Compound  Symmetry  System  Functional  Work function Φ [eV]
YPt3As (100) surface  I4mm  film thickness 10.0 Å  DFT (LDA)  4.28